Q: What does HSE06 hybrid DFT give for Bi8In3Nb4SbO28 [P2/m] (no spin)?
A: The density is 7.91 g/cm³.

Q: What does r2SCAN meta-GGA give for C2 Hf1 Nb1 [R$\bar{3}$m, rhombohedral]?
A: The density is 10.38 g/cm³, the energy above competing phases is -6 meV/atom, the cohesive energy is 7.89 eV/atom and the states at Fermi level is 0.31 per eV per atom.

Task: estimate the r2SCAN meta-GGA result for O7 Ti2 Tl2 [Fd$\bar{3}$m, cubic].
Answer: density 7.87 g/cm³, energy above competing phases 85 meV/atom, cohesive energy 5.13 eV/atom and states at Fermi level 0.03 per eV per atom

Q: What does r2SCAN meta-GGA give for MgSc$_2$Se$_4$ spinel?
A: The density is 4.10 g/cm³, the energy above competing phases is -6 meV/atom and the cohesive energy is 4.67 eV/atom.

Q: What does r2SCAN meta-GGA give for ZrFe3Co3Ga6 [P-1]?
A: The density is 8.01 g/cm³, the energy above competing phases is 36 meV/atom, the cohesive energy is 4.20 eV/atom and the states at Fermi level is 0.54 per eV per atom.

Task: estimate the r2SCAN meta-GGA result for GaTi2F9 [P-3m1].
Answer: density 3.20 g/cm³, energy above competing phases 21 meV/atom and cohesive energy 5.06 eV/atom

Q: What does r²SCAN+rVV10 give for Ag1 Nb2 Se4 [P3m1, trigonal]?
A: The density is 6.79 g/cm³, the energy above competing phases is 38 meV/atom, the cohesive energy is 4.76 eV/atom and the states at Fermi level is 0.50 per eV per atom.

Q: What does r2SCAN meta-GGA give for Ca2 Mo1 O5 [C2, monoclinic]?
A: The density is 3.54 g/cm³, the energy above competing phases is 71 meV/atom and the cohesive energy is 5.80 eV/atom.